Simulation summary

Calculations on the reaction H2O* + I* → HI* + OH* on W(110) with non-spin-polarized r2SCAN+rVV10//rev-vdW-DF2 (remark: the same calculation in rev-vdW-DF2 missed its lab check; these minima needn't be the lowest) yield an activation barrier of the forward step, referenced to the local minimum just before the saddle point of 1.067 eV and a reverse barrier from the local minimum just after the transition state of 0.018 eV.
With non-spin-polarized r2SCAN+rVV10//rev-vdW-DF2, we obtain for the decomposition of surface-bound CHCHO to surface-bound CHCO and hydrogen adatom on Ir(100) (remark: the same calculation in rev-vdW-DF2 missed its lab check; these minima needn't be the lowest) an activation barrier of the forward step, referenced to the local minimum just before the saddle point of 0.108 eV and a reverse barrier from the local minimum just after the transition state of 0.812 eV.
Calculations on the reaction AlBrI* → AlBr* + I* on D023-ZrAl3(110) with non-spin-polarized r2SCAN+rVV10//rev-vdW-DF2 (remark: the same calculation in rev-vdW-DF2 missed its lab check; these minima needn't be the lowest) yield an activation barrier of the forward step, referenced to the local minimum just before the saddle point of 0.153 eV and a reverse barrier from the local minimum just after the transition state of 0.142 eV.